r²SCAN predicts that Li2MgPb in Fm-3m has a states at the Fermi level per eV per atom of its element (Pb 6s) of 0.022 and a states at the Fermi level per eV per atom of its element (Pb 6p) of 0.55.